According to r2SCAN+rVV10, Sc-substituted polar orthorhombic ZrO$_{2}$ with Sc on 6.25% of cation sites and 1.56% of the O sites vacant to compensate it (clamped to the polar phase's (001) plane at -2% biaxial strain, in its own lowest orientation, one quasi-random Zr30Sc2O63 cell) has a volume per cation site of 33.77 Å³ and a mean in-plane stress (positive if tensile) of -1.3 GPa. According to r2SCAN+rVV10, wurtzite GaN with Zn on 12.5% of the cation sites and Mo on 4.17% of the cation sites (stress-free, one quasi-random Ga40Zn6Mo2N48 cell, uniform polarization reversal through the layered hexagonal structure) has a volume per cation site (at the transition state) of 22.51 Å³, a c/a ratio (at the transition state) of 1.427 and a computed band gap (at the transition state) of 0.9 eV. At the r2SCAN+rVV10 level, polar orthorhombic (Pca21) Hf0.5Zr0.5O2 with La on 6.25% of the cation sites and F on 3.12% of the anion sites (stress-free, one quasi-random Hf15Zr15La2O62F2 cell, uniform polarization reversal with the polar and spacer layers swapping roles) (remark: the band's highest image may be no saddle; another path to the same state is lower) shows a volume per cation site (at the transition state) of 36.57 Å³ and a computed band gap (at the transition state) of 4.9 eV. At the r2SCAN+rVV10 level, Pca2₁ HfO$_{2}$ with Y on 6.25% and Nb on 6.25% of the cation sites (stress-free, one quasi-random Hf28Y2Nb2O64 cell, uniform polarization reversal with the polar and spacer layers swapping roles) (remark: another path to the same state is lower) shows a volume per cation site (at the transition state) of 35.47 Å³ and a computed band gap (at the transition state) of 4.0 eV. According to r2SCAN+rVV10, monoclinic (P21/c) Hf0.5Zr0.5O2 with Ge on 6.25% of the cation sites (clamped to the polar phase's (111) plane at +3% biaxial strain, in its own lowest orientation, one quasi-random Hf15Zr15Ge2O64 cell) has a volume per cation site of 33.92 Å³ and a mean in-plane stress (positive if tensile) of 1.2 GPa. According to r2SCAN+rVV10, Zn+Zr co-substituted rocksalt GaN (cation-site fractions: 4.17% Zn, 4.17% Zr) (stress-free, one quasi-random Ga44Zn2Zr2N48 cell) has a volume per cation site of 19.02 Å³. At the r2SCAN+rVV10 level, polar o-ZrO$_{2}$ with 9.38% of the cations replaced by Ge (stress-free, one quasi-random Zr29Ge3O64 cell, lowest unconstrained path found for polarization reversal in 32 formula units) (remark: the polar phase is strongly distorted) shows a volume per cation site (at the transition state) of 33.79 Å³ and a computed band gap (at the transition state) of 4.5 eV. At the r2SCAN+rVV10 level, Y-substituted polar orthorhombic ZrO$_{2}$ with Y on 6.25% of cation sites and 1.56% of the O sites vacant to compensate it ((001) film at -2% biaxial strain, one quasi-random Zr30Y2O63 cell, uniform polarization reversal with oxygen crossing the cation planes, through Pbcm) shows a volume per cation site (at the transition state) of 33.07 Å³ and a computed band gap (at the transition state) of 3.3 eV. At the r2SCAN+rVV10 level, polar o-phase (Pca21) HfO$_{2}$ containing uncompensated O vacancies at a site concentration of 6.25% (stress-free, Hf32O60 cell, uniform polarization reversal with oxygen crossing the cation planes, through Pbcm) shows a volume per cation site (at the transition state) of 31.51 Å³ and a computed band gap (at the transition state) of 1.7 eV. At the r2SCAN+rVV10 level, the polar o-phase of HfO$_{2}$ (Pca2₁) ((001) film at -2% biaxial strain, uniform polarization reversal through the tetragonal structure) shows a volume per cation site (at the transition state) of 32.23 Å³ and a computed band gap (at the transition state) of 5.2 eV. At the r2SCAN+rVV10 level, Sb-doped wurtzite GaN with Sb on 25% of cation sites (stress-free, one quasi-random Ga36Sb12N48 cell) shows a volume per cation site of 25.15 Å³, a c/a ratio of 1.600 and a mean internal parameter u of 0.3783. According to r2SCAN+rVV10, the polar o-phase of Hf$_{0.5}$Zr$_{0.5}$O$_{2}$ (Pca2₁) ((111) film at +2% biaxial strain, one quasi-random Hf16Zr16O64 cell, lowest unconstrained path found for polarization reversal in 32 formula units) (remark: the saddle is unconfirmed) has a volume per cation site (at the transition state) of 33.92 Å³ and a computed band gap (at the transition state) of 4.7 eV. According to r2SCAN+rVV10, tetragonal (P42/nmc) HfO2 with Gd on 3.12% of the cation sites and Nb on 3.12% of the cation sites (stress-free, one quasi-random Hf30GdNbO64 cell) has a volume per cation site of 33.18 Å³. According to r2SCAN+rVV10, Pca2_1 HfO$_{2}$:(La,Sc) with 3.12% La and 3.12% Sc on the cation sublattice and 1.56% charge-compensating V_O on the O sublattice (stress-free, one quasi-random Hf30LaScO63 cell) has a volume per cation site of 33.35 Å³ and a mean polar displacement of the anions from their fluorite sites of 0.281 Å. According to r2SCAN+rVV10, vacancy-compensated Ca-doped wurtzite Al$_{0.67}$Sc$_{0.33}$N (Ca on 12.5% of cation sites, vacancies on 4.17% of N sites) (stress-free, one quasi-random Al26Sc16Ca6N46 cell) has a volume per cation site of 24.27 Å³, a c/a ratio of 1.448 and a mean internal parameter u of 0.4234. At the r2SCAN+rVV10 level, Si-doped Pbcn HfO$_{2}$ (6.25 cat.% Si) (clamped to the polar phase's (001) plane at -1% biaxial strain, in its own lowest orientation, one quasi-random Hf30Si2O64 cell) shows a volume per cation site of 35.78 Å³ and a mean in-plane stress (positive if tensile) of 5.5 GPa. According to r2SCAN+rVV10, Er-substituted polar orthorhombic Hf$_{0.5}$Zr$_{0.5}$O$_{2}$ with Er on 6.25% of cation sites and 1.56% of the O sites vacant to compensate it ((001) film at -2% biaxial strain, one quasi-random Hf15Zr15Er2O63 cell) has a volume per cation site of 32.94 Å³, a mean polar displacement of the anions from their fluorite sites of 0.285 Å and a mean in-plane stress (positive if tensile) of -9.7 GPa. According to r2SCAN+rVV10, polar orthorhombic (Pca21) HfO2 with La on 12.5% of the cation sites and compensating vacancies on 3.12% of the O sites (stress-free, one quasi-random Hf28La4O62 cell) has a volume per cation site of 34.52 Å³ and a mean polar displacement of the anions from their fluorite sites of 0.217 Å. According to r2SCAN+rVV10, In-doped wurtzite AlN with In on 8.33% of cation sites ((0001) film at -3% biaxial strain, one quasi-random Al44In4N48 cell, uniform polarization reversal through the layered hexagonal structure) has a volume per cation site (at the transition state) of 19.74 Å³, a c/a ratio (at the transition state) of 1.616 and a computed band gap (at the transition state) of 3.4 eV. At the r2SCAN+rVV10 level, polar o-HfO$_{2}$ with 6.25% of the cations replaced by Sn ((111) film at 0% biaxial strain, one quasi-random Hf30Sn2O64 cell) shows a volume per cation site of 33.10 Å³, a mean polar displacement of the anions from their fluorite sites of 0.281 Å and a mean in-plane stress (positive if tensile) of -0.2 GPa. At the r2SCAN+rVV10 level, polar orthorhombic (Pca21) Hf0.5Zr0.5O2 with Ce on 6.25% of the cation sites ((111) film at -1% biaxial strain, one quasi-random Hf15Zr15Ce2O64 cell, uniform polarization reversal through the tetragonal structure) shows a volume per cation site (at the transition state) of 33.74 Å³ and a computed band gap (at the transition state) of 2.6 eV. At the r2SCAN+rVV10 level, wurtzite AlN with Li on 16.7% of the cation sites and V on 16.7% of the cation sites (stress-free, one quasi-random Al32Li8V8N48 cell) shows a volume per cation site of 21.23 Å³, a c/a ratio of 1.564, a mean internal parameter u of 0.3976 and a net spin moment of the cell (from a start with parallel spins) of 2 μB. According to r2SCAN+rVV10, zb-GaN:Mg,Hf with Mg on 12.5% and Hf on 12.5% of cation sites (stress-free, one quasi-random Ga36Mg6Hf6N48 cell) has a volume per cation site of 23.86 Å³. At the r2SCAN+rVV10 level, AlN in the flat-layer P6_3/mmc-type hexagonal structure (planarity imposed), 8.33% of cation sites occupied by Gd (stress-free, one quasi-random Al44Gd4N48 cell) shows a volume per cation site of 20.76 Å³ and a c/a ratio of 1.273.